Simulation summary

| formula | symmetry | case | theory | remark | result |
|---|---|---|---|---|---|
| the reaction Rh(C2H4)2(acac)* + O* → Rh(CH3C(O)CHC(CH2)O)(C2H4)2* + OH* on Rh(111) precovered with 7.6 O per nm² | - | 1.57 nm² cell, acac: acetylacetonate | optB88-vdW//rev-vdW-DF2 | the same calculation in rev-vdW-DF2 missed its lab check on clean surfaces' barriers; the layer has a lower arrangement that the search missed; the layer rearranges into a higher form than its reference, and a lower one may exist; the search may have missed a lower arrangement of the layer | activation energy Ea (reference: reactants adsorbed separately) 1.48 eV |
| monoclinic hafnium(IV) oxide | P21/c | S_O–Y_Hf pair, charge +1, on the O site with 3 Hf at 2.04 to 2.14 Å, atom: S with 1 O at 1.71 Å, 3 Hf at 2.51 to 2.67 Å and 1 Y at 2.71 Å, part of the defect | HSE06 ΔSCF on r2SCAN geometries | such values missed their lab check, which had only other elements | S 2p XPS chemical shift vs. S on the O site (q = 0) 2.99 eV |
| BaF2 (111) | - | reaction Ba* + 2 F* + 2 Ga(NMe2)3(g) → Ba vacancy + Ba(NMe2)2(g) + 2 GaF(NMe2)2(g) at a top Ba atom (originally bonded to 7 F), simulation cell with a 1.48 nm² cross-section parallel to the surface | HSE06-D3(BJ)//r2SCAN+rVV10 | r2SCAN+rVV10 missed its lab check on which materials etch | overall reaction energy per atom removed 7.78 eV |
| reaction Ti(CH3)2Cp2* → Ti(CH2)(CH3)Cp2* + H* on Si-terminated C54-TiSi2(111) precovered with 17.6 Ti per nm² | - | 1.82 nm² of surface per periodic cell | harmonic transition-state theory on rev-vdW-DF2 | this method missed its lab check on clean surfaces' barriers; the program warned about an electronic state; may be too fast, as any rise to the separated fragments isn't counted | log10 of the probability of reaction per surface impingement from the gas at 300 °C 0.0 |
| AlP (F-43m) with Ge on 1.56% of the P sites (3.8×10²⁰ cm⁻³) | - | periodic array of neutral dopants, at the undoped r2SCAN lattice, site symmetry 3m, no spin-orbit coupling | r²SCAN | not checked against measurements; another form is close in energy, and other methods may prefer it; the valence band edge is ill-defined | theoretical mean energy of the lowest minority-spin Ge p level in the gap (above the valence band edge) 0.10 eV; theoretical bottom of the lowest minority-spin Ge p level in the gap (above the valence band edge) 0.00 eV; theoretical top of the lowest minority-spin Ge p level in the gap (above the valence band edge) 0.28 eV; filling of the lowest minority-spin Ge p level in the gap 100 %; share on Ge of the lowest minority-spin Ge p level in the gap 28 % |
| zinc blende ZnS | - | V_Zn–H_i pair, charge -1, C3v symmetry, local vibrational mode: the 3rd highest of 3, mostly of atoms other than the defect's H, 2-fold degenerate, in a phonon gap | RPBE at r2SCAN's lattice | its lab check passed, but had no case like this | harmonic vibrational frequency (64-site supercell, single k-point) 260 cm⁻¹ |
| non-crystalline In–Ga–Zn oxide with [In]:[Ga]:[Zn] = 3:2:1 | - | Ga atom (neighbours O at 1.88, 1.94, 1.99, 2.14 and 2.19 Å; H at 1.73 Å; nearest metal In at 2.89 Å; 1.73 Å from the defect) at interstitial H (charge -1; as H on metal; nearest metals Ga at 1.7 Å, Ga at 1.9 Å, Ga at 2.8 Å, Ga at 2.9 Å and In at 3.3 Å) | HSE06 on r2SCAN geometries | such values missed their lab check; a learned potential made the glass; usually not the lowest form at this charge | C_Q(⁷¹Ga) -21.3 MHz; electric field gradient asymmetry parameter 0.41 |
| calcium monosilicide (CaSi) | Cmcm | atomic site-swapping disorder, LRO parameter 0.75, ordered = 1, random = 0, no phonons, orientation-averaged | r2SCAN + Kubo-Greenwood on PBEsol geometries | not checked against measurements; the true value may be far higher, owing to localization; the host has few or slow carriers, so it may be off severalfold; the lattice partly rebuilt itself on relaxing; a cell changed shape, which a film might not allow | ρ_res 694 uOhm cm |